DFT results

SCAN gives a neutral Mg vacancy in Al2Mg (space group Fd-3m) (Mg-rich limit, 48-atom supercell) (remark: doubtful: it includes the strain energy of another functional's geometry) a defect formation enthalpy ΔHf of 1.40 eV.
PBEsol+D3 predicts that a neutral Cd self-interstitial in monteponite (CdO) (O-rich limit, 32-atom supercell) has a defect formation enthalpy ΔHf of 6.72 eV.
revPBE+D3(BJ) gives a neutral Ge vacancy in Ge2N2O (space group Cm) (30-atom cell, from the pure elements) (remark: doubtful: it includes the strain energy of another functional's geometry) a defect formation enthalpy ΔHf of 8.95 eV.
PBEsol predicts that neutral Sb on the Te site (site 3 of 6) in a sheet of BiSb3Te6 (relative to the pure elements, supercell of 20 atoms) has a defect formation enthalpy ΔHf of 1.04 eV.
MACE-MPA-0 (machine-learned potential) predicts that a neutral Cs vacancy in CsCl-type BrCs (Br-rich limit, 32-atom supercell) has a defect formation enthalpy ΔHf of -0.72 eV.
PBEsol predicts that a neutral As vacancy in c-AsB (As-rich limit, 32-atom supercell) has a defect formation enthalpy ΔHf of 5.80 eV.
PET-OMat-S (machine-learned potential) predicts that a neutral Se vacancy (site 5 of 7) in W4SSe7 (space group Pm) (24-atom cell, from the pure elements) (remark: doubtful: it includes the strain energy of another functional's geometry) has a defect formation enthalpy ΔHf of 2.94 eV.
PBEsol gives a neutral Al self-interstitial in AlAs2Ga3P2 (space group P3m1) (relative to the pure elements, supercell of 32 atoms) a defect formation enthalpy ΔHf of 2.10 eV.